First-principles data

Crystal, Symmetry, Functional, Result
C13H8Br2ClNO, P-1, r2SCAN+rVV10, avg. Bader charge (C) 0.13 e; avg. Bader charge (H) 0.15 e; avg. Bader charge (O) -1.21 e; avg. Bader charge (N) -1.34 e; avg. Bader charge (Br) -0.06 e; avg. Bader charge (Cl) -0.26 e
Bi4In2Sr3, #58, r2SCAN+rVV10, avg. Bader charge (Sr) 1.39 e; avg. Bader charge (In) 0.30 e; avg. Bader charge (Bi) -1.20 e
WCrB2, Amm2, r²SCAN, avg. Bader charge (W) 0.79 e; avg. Bader charge (Cr) 0.90 e; avg. Bader charge (B) -0.84 e
CuPd4Fe, #65, r²SCAN, avg. Bader charge (Fe) 0.84 e; avg. Bader charge (Pd) -0.26 e; avg. Bader charge (Cu) 0.18 e